DFT results

At the HSE level, lambda-LaBO3 shows a theoretical band gap of 6.74 eV.
At the HSE level, PrAgCl4 (P3) (remark: 4f levels left out) shows a theoretical band gap of 4.87 eV.
According to HSE, TiSi5N8 (I-4) has a theoretical band gap of 4.15 eV.
At the HSE level, LiCrSe2 (No. 141) shows a theoretical band gap of 0.00 eV.